First-principles data

DD-PBE0 on HSE06 geometries gives Ca on Ga's site next to Ti on Ga's site in β-Ga2O3 (space group C2/m) (charge +1, spin 1/2, on the Ga site with 6 O at a mean 2.00 Å and the Ga site with 6 O at a mean 2.00 Å, about C1 symmetry, nucleus: Ga with 6 O at 1.94 to 2.08 Å, 4.39 Å from the atom with the most spin) (remark: the isotropic part lacks core polarization) an isotropic ⁶⁹Ga hyperfine coupling a of -8.32 MHz and an axial ⁶⁹Ga hyperfine coupling b (A∥ = a + 2b) of 0.72 MHz.
HSE gives As-site S next to a Ga-on-As antisite defect in zinc-blende GaAs (charge 0, spin 1/2, about C1 symmetry, nucleus: Ga with 3 As at 2.44 to 2.48 Å and 1 Ga at 2.52 Å, 2.52 Å from the atom with the most spin) (remark: sensitive to the k-mesh; the isotropic part lacks core polarization) an isotropic ⁶⁹Ga hyperfine coupling a of 459 MHz and an axial ⁶⁹Ga hyperfine coupling b (A∥ = a + 2b) of 64.7 MHz.